DFT results

| crystal | symmetry | case | functional | remark | electron effective mass [m_e] |
|---|---|---|---|---|---|
| Ag2In2GeO6 | C2/m | - | vdW-DF3-opt1 | - | 0.40 |
| RbBaSb | P4/nmm | - | r2SCAN | - | 0.29 |
| Mg$_{4}$N$_{2}$ClI | R$\bar{3}$m | - | PBEsol | - | 0.19 |
| FrCsAgAlCl$_{6}$ | F$\bar{4}$3m | - | PBEsol+SOC | - | 0.30 |
| CdZn2S3 | I-4m2 | +2.25% biaxial strain in the (001) plane, other dimensions held | AM05+U | - | 0.16 |
| LiLuS$_{2}$ | R$\bar{3}$m | - | r2SCAN | - | 0.44 |
| MgCdHgZnTe$_{4}$ | Pm | - | HSE12 | - | 0.12 |
| CsTlHgS$_{2}$ | P2/c | - | r2SCAN | - | 0.42 |
| NaGeNO | Pmmn | - | r2SCAN | - | 0.25 |
| Mg2TaN3 | C2/m | - | r2SCAN | - | 0.41 |
| Na$_{2}$YCuI$_{5}$Br | P1 | - | r2SCAN+D3(BJ)-ATM | doubtful | 1.32 |
| TlNaCdO$_{2}$ | C2/m | - | MVS | - | 0.32 |